DFT results

According to r²SCAN, Pt solute in molybdenum monocarbide (MoC) [P-6m2] (rich limits set by the pure elements or spontaneous vacancies, ignoring other compounds) (remark: this method missed its lab check; this route is in doubt) has a Mo-rich equilibrium activation enthalpy of diffusion via V_C, with its most stable site as the zero of energy of 7.57 eV and an activation energy for C-vacancy-mediated diffusion at equilibrium under C-rich conditions, referenced to the most stable site of 8.85 eV.
At the LAK on r2SCAN geometries level, an O atom (bonded to 1 In and 2 Ga; 2.35 Å from the defect) at an O vacancy (charge 0; the missing O was bonded to 3 Ga; nearest metals Ga at 1.5 Å, Ga at 1.6 Å, Ga at 2.3 Å, In at 3.5 Å and Ga at 3.7 Å) in amorphous In-Ga oxide (In:Ga = 1:5) (remark: such values missed their lab check; a learned potential made the glass) shows a ¹⁷O quadrupolar coupling constant C_Q of 2.50 MHz.
At the DD-RSH-CAM level, substitutional N on the O site (NO) in MgZnO2 [Pmc21] (an ordered alloy, on the 2a site with 2 Mg + 2 Zn neighbours at a mean 1.98 Å) (remark: this method missed its lab check on levels) shows a ZPL energy for hole capture by the -1 charge state of 3.88 eV, a relaxation energy for hole capture in charge state -1 of 0.93 eV, a ⟨ħω⟩ (h⁺ capture, initial q = -1) of 62 meV, a lower limit of the Huang-Rhys parameter for hole capture at q = -1 of 14.9, a classical barrier for nonradiative hole capture in charge state -1 of 2.36 eV and an emission peak energy for radiative hole capture in charge state -1 of 2.95 eV.
According to optB86b-vdW, an antiparallel bilayer of H-WTe2 on ZrS2 in AbC AcA stacking (sites lettered from the bottom, anions in capitals, strained to a common lattice) (remark: not checked against measurements; rough, as the gap is nearly or fully closed; sensitive to the choice of valence shells) has a d_int (distance between the layers' facing atomic planes) of 3.119 angstrom.
According to LAK on r2SCAN geometries, an O atom (bonded to 1 In and 3 Zn; 3.24 Å from the defect) at an O vacancy (charge 0; the missing O was bonded to 1 In and 3 Zn; nearest metals In at 1.9 Å, Zn at 2.0 Å, Zn at 2.3 Å, Zn at 2.4 Å and In at 2.9 Å) in amorphous In-Zn mixed oxide with a molar In-to-Zn ratio of 1:1 (remark: such values missed their lab check; a learned potential made the glass; it may ionize in a larger cell) has a ¹⁷O quadrupolar coupling constant C_Q of 2.27 MHz.
At the r²SCAN level, an O atom (bonded to 2 In and 1 Ga; 3.25 Å from the defect) at interstitial H (charge +1; as a hydroxyl; nearest metals Ga at 2.5 Å, In at 2.6 Å, In at 2.9 Å, Ga at 3.1 Å and Ga at 3.2 Å) in amorphous In-Ga mixed oxide with a molar In-to-Ga ratio of 1:1 (remark: such values missed their lab check; a learned potential made the glass) shows a ¹⁷O quadrupolar coupling constant C_Q of 3.16 MHz and a quadrupolar asymmetry of 0.48.
At the r²SCAN level, cleavage through a sheet of interstitial N in the (111) plane of Ir [Fm-3m] (3.91 N per nm² or 1 per 4 primitive cells of the plane, neutral cell, cut between atomic planes 2.22 Å apart) shows an energy per unit area to pull the two half-crystals rigidly apart by 0.25 Å of 0.541 J m⁻², an energy per unit area to pull the two half-crystals rigidly apart by 0.37 Å of 0.979 J m⁻², an energy per unit area to pull the two half-crystals rigidly apart by 0.45 Å of 1.276 J m⁻², an energy per unit area to pull the two half-crystals rigidly apart by 0.65 Å of 1.952 J m⁻², an energy per unit area to pull the two half-crystals rigidly apart by 0.9 Å of 2.593 J m⁻² and an energy per unit area to pull the two half-crystals rigidly apart by 1.4 Å of 3.304 J m⁻².
At the r2SCAN+rVV10 level, the reaction H(g) + SiH3* → SiH2* + H2(g) (abstraction by a radical) at a surface C atom on (111) surface of diamond covered with hydrogen except at the reaction site (a neighbouring C bears H, 0.88 nm² cell) shows a zero-point correction to Ea from the adsorbed state of -0.02 eV, a ZPE correction to the apparent activation barrier, measured from the separated reactants of 0.01 eV, a ZPE contribution to the adsorption energy of the precursor state before reaction of 0.04 eV and a ZPE contribution to the overall reaction energy, with reactants and products both at infinite separation of 0.00 eV.
At the r2SCAN+rVV10 level, a gain peak (mostly the symmetric Si-H stretch of SiH2 bonded to Cl and Ge) in the infrared difference spectrum (after less before, reacting groups only, field normal to the surface, 20 cm-1 line width) of the step SiH3Cl(g) → SiH2Cl* + H* (at neighbouring atoms of two dimers in one row (bare Si and bare Ge)) on clean Si(001)-2×1 (2.4 nm² cell) (remark: the product may have lower forms) shows a harmonic normal-mode frequency of 2212 cm-1.
At the r2SCAN+rVV10 level, Hf(NEtMe)4 adsorbed on bare Si0.5Ge0.5(100), with buckled dimers (p(2×2)) (coverage 0.41 per nm², intact) (remark: one random arrangement of the alloy) shows a net Bader charge of the adsorbate of -0.27 e and a change in vacuum level on adsorption of -0.94 eV.
At the ωB97M-V/C-PCM//B3LYP-D4 level, the wet-etch scission of the Si-N bond in the silicon oxynitride cluster Si(OSiH3)3-NHSiH3 by 2 × HF (3 further explicit waters, etchant at 1 mol/L, its parts already together, associative path) (remark: this method missed its lab check; the change with temperature is unreliable; ωB97M-V's Si-N barriers are far below those from measured etch rates) shows a log10 of the reaction rate per bond in 1/s from the Eyring equation at 80 °C with the preassociated etchant complex at 1 M of 3.4.
According to rev-vdW-DF2, a 4-atom Mo cluster on bare monoclinic ZrO2(-111) (lowest form found, unreacted with the surface) (remark: the same calculation in r2SCAN+rVV10 missed its lab check; rests on an intact structure that is metastable against reacting with the surface) has an island binding energy per atom with respect to well-separated adatoms (> 0 if bound) of 2.40 eV and an adatom detachment energy (one atom, final state an isolated adatom) of 3.37 eV.
According to optB86b-vdW on r2SCAN geometries, La migration by the vacancy mechanism in TaSi2 [P6222] (on Si's site, paired with a vacancy of Si) (remark: not checked against measurements; activation energies built on it missed their lab check) has a diffusion barrier along [001] of 2.86 eV, an upper bound on the migration barrier for three-dimensional diffusion of 3.30 eV and a highest transition-state energy among the impurity hops, referenced to the ground-state impurity–vacancy complex of 2.82 eV.
At the r²SCAN level, an O atom (bonded to 3 In and 1 Zn; 3.41 Å from the defect) at interstitial H (charge -1; as a hydroxyl; nearest metals In at 2.6 Å, In at 2.6 Å, In at 2.7 Å, Zn at 2.9 Å and In at 2.9 Å) in amorphous In-Zn mixed oxide with a molar In-to-Zn ratio of 5:1 (remark: not checked against measurements; a learned potential made the glass; it may ionize in a larger cell; metals trap two of the electrons, and in HSE06 such forms are almost never as stable as charge +1; includes a lasting rearrangement of the glass; without the cell's charged background, about 0.2 eV higher per unit of positive charge; with the core hole its sign may differ) shows an initial-state chemical shift of the O 1s binding energy from its mean in the defect-free film of -0.32 eV and an initial-state O 1s core-level binding energy shift relative to the same atom in the defect-free structure of -0.15 eV.
According to RPBE//r2SCAN+rVV10, AlN(0001), with three F for every four top Al atoms, after replacing 1.0 N per nm² by 3 F each (1.00 nm² cell) (remark: a rebuilt layer, which a real surface needn't reach; the polar slab has an unscreened field) has a vacuum potential energy step change from the unmodified surface, relative to the deep-slab potential of 0.47 eV.
According to HSE06 ΔSCF on r2SCAN+rVV10 geometries, a Hf atom (bonded to 4 N, and to O of the surface) of intact adsorbed Hf(NEt2)4 on hydroxylated (-111) face of monoclinic-phase HfO2 bearing 2.3 terminal and 2.3 bridging OH groups per square nanometer (coverage 0.57 per nm²) (remark: its lab check passed, but had no case like this; at best metastable, as a reacted form is lower; less sure for a transition metal in a compound) has a XPS chemical shift of Hf 4f7/2 from the substrate component of -1.44 eV.